Computed values

ScNiGa₂ [Cmcm, no. 63], (001) surface, 9.6 Å thick layer; r2SCAN; surface energy per unit area: 1.85 J/m²
BaC₂ [C2/c, no. 15], (010) surface, 7.1 Å thick layer; HSE06 (remark: doubtful: the cells may differ in a second way, such as a distortion that only some of them made, so their differences needn't come from the stated change); surface energy per unit area: 0.65 J/m²
YWN₃ [Ama2, no. 40], (100) surface, 5.6 Å thick layer; PBEsol; surface energy per unit area: 1.55 J/m²
ScGa [Cmcm, no. 63], (100) surface, 11.9 Å thick layer; r2SCAN; surface energy per unit area: 1.65 J/m²
Pt₅Al [C2/m, no. 12], (100) surface, 17.2 Å thick layer; r2SCAN+SOC (remark: doubtful: it includes the strain energy of another functional's geometry); surface energy per unit area: 1.73 J/m²
GeO2 [C2/m], (001) surface, 15.1 Å film; r2SCAN+rVV10; surface energy per unit area: 0.94 J/m²
ScS [P63/mmc], (11-20) surface, 7.2 Å film; LDA (remark: doubtful: it includes the strain energy of another functional's geometry); surface energy per unit area: 1.40 J/m²
Ba₈Ca [I4/mmm, no. 139], (101) surface, 11.2 Å thick layer; HSE06 (remark: doubtful: it includes the strain energy of another functional's geometry); surface energy per unit area: 0.36 J/m²
Hg₃S₂Se [Cc, no. 9], (010) surface, 12.7 Å thick layer; rMS-RPBEl (remark: doubtful: it includes the strain energy of another functional's geometry); surface energy per unit area: 0.03 J/m²
Ba₂Au [I4/mcm, no. 140], (100) surface, 7.8 Å thick layer; PET-MAD-S 1.6 (machine-learned potential); surface energy per unit area: 0.35 J/m²
CaSiN₂ [I4̄2d, no. 122], (110) surface, 5.5 Å thick layer; LDA (remark: doubtful: it includes the strain energy of another functional's geometry); surface energy per unit area: 1.89 J/m²
ScCu₂Al [Fm3̄m, no. 225], (110) surface, 8.7 Å thick layer; MACE-MPA-0 (machine-learned potential); surface energy per unit area: 1.42 J/m²
Ti2ZnGe3 [Amm2], (110) surface, 7.7 Å film; PET-OMat-S (machine-learned potential); surface energy per unit area: 1.15 J/m²
AlBAs₂ [P4̄m2, no. 115], (100) surface, 5.5 Å thick layer; LDA (remark: doubtful: it includes the strain energy of another functional's geometry); surface energy per unit area: 1.13 J/m²
Sr₃Au₂Sn [P4/mmm, no. 123], (101) surface, 10.8 Å thick layer; r2SCAN; surface energy per unit area: 0.76 J/m²
EuPtGe [P2₁3, no. 198], (001) surface, 6.5 Å thick layer; HISS (remark: doubtful: it includes the strain energy of another functional's geometry); surface energy per unit area: 1.17 J/m²
BaPtNiAl5 [Imm2], (100) surface, 10.3 Å film; HSE06 (remark: doubtful: it includes the strain energy of another functional's geometry); surface energy per unit area: 1.32 J/m²
FeCo₃Pd₂ [P3̄m1, no. 164], (101̄0) surface, 9.1 Å thick layer; PBEsol; surface energy per unit area: 2.13 J/m²
Ti3MoSi4 [Cmc21], (010) surface, 9.9 Å film; HSE06 (remark: doubtful: it includes the strain energy of another functional's geometry); surface energy per unit area: 2.51 J/m²
Zr₂Ti₃C₅ [Immm, no. 71], (001) surface, 7.9 Å thick layer; HSE06 (remark: doubtful: it includes the strain energy of another functional's geometry); surface energy per unit area: 3.58 J/m²
GaAlBi2 [I-42d], (110) surface, 4.5 Å film; r2SCAN; surface energy per unit area: 0.37 J/m²
PdAu6In2 [C2/m], (010) surface, 8.2 Å film; SevenNet-l3i5 (machine-learned potential); surface energy per unit area: 0.74 J/m²
Sc4Rh2CuZn [R-3m], (10-10) surface, 3.9 Å film; r2SCAN; surface energy per unit area: 1.54 J/m²
Ni₂CuAl₅ [R3m, no. 160], (112̄0) surface, 6.9 Å thick layer; OFR2 (remark: doubtful: it includes the strain energy of another functional's geometry); surface energy per unit area: 1.35 J/m²
NbRhNi [Amm2, no. 38], (010) surface, 7.2 Å thick layer; r2SCAN; surface energy per unit area: 2.66 J/m²
Rh4NiZn [C2/m], (010) surface, 7.9 Å film; LDA (remark: doubtful: it includes the strain energy of another functional's geometry); surface energy per unit area: 3.18 J/m²
TaMn4Al3 [P4/mmm], (110) surface, 8.5 Å film; r2SCAN+rVV10; surface energy per unit area: 1.94 J/m²
ZrTiPdIn [P4mm, no. 99], (110) surface, 12.8 Å thick layer; r2SCAN+SOC; surface energy per unit area: 1.42 J/m²
VPd7 [I4/mmm], (100) surface, 3.9 Å film; SevenNet-l3i5 (machine-learned potential); surface energy per unit area: 1.31 J/m²
V₃Cu [Cmmm, no. 65], (100) surface, 9.2 Å thick layer; r2SCAN+D3(BJ); surface energy per unit area: 3.22 J/m²
CaMg₂Cu₄ [I4/mmm, no. 139], (100) surface, 9.9 Å thick layer; PET-OMat-S (machine-learned potential); surface energy per unit area: 1.12 J/m²
Ca₃Mg₂In₂ [Immm, no. 71], (100) surface, 9.3 Å thick layer; PBEsol; surface energy per unit area: 0.66 J/m²